Simulation summary

According to HSE06, trigonal AlHgSI [P3m1] has a volume of 32.6 Å³/atom. At the LDA level, 4H-ZnS [P63mc] (-2.4% uniaxial strain along [11-20]) shows an energy relative to the unstrained cell of 3.372 meV/atom and a uniaxial stress, positive in tension of -2.373 GPa. According to PBEsol, triclinic CuSrLiCl5F [P1] has an energy of formation of -1.59 eV/atom. At the r2SCAN level, tetragonal W5NbTa4 [P4/mmm] shows a density of states within about 0.2 eV of the Fermi level of 0.693 states/eV per atom. According to r2SCAN0, monoclinic Sn4SSe2Te [C2/m] has a calculated smallest direct gap of 0.219 eV. According to HSE06, tetragonal BiZnCa [I4/mmm] (remark: without LO-TO splitting) has a top optical phonon of 192 cm-1. According to PBEsol, hexagonal Ga3Ag2Ca [P6/mmm] has a bulk modulus of 74 GPa. According to LDA, orthorhombic Cd2MgTe3 [Cmc2_1] (uniaxial strain ∥ [001]: -1.5%) has a calculated band gap of 1.06 eV. According to evGW@r2SCAN, SrAg2SiSSe3 [P1] has a calculated band gap of 1.55 eV. At the PET-OMat-S+D3(BJ) (machine-learned potential) level, zinc-blende GaAs [F-43m] (+3.6% uniaxial strain along [111], other dimensions held) shows a lowest optical phonon at the zone centre (negative if imaginary) of 245.5 cm⁻¹. According to r2SCAN, monoclinic In3BN2As2 [Cm] has an energy of formation of -0.02 eV/atom. According to BLYP, rhombohedral Bi2O3 [R-3c] has a calculated band gap of 2.33 eV. Experimentally, Bi2O3 (phase not stated) has a band gap of 2.8 eV (n-type).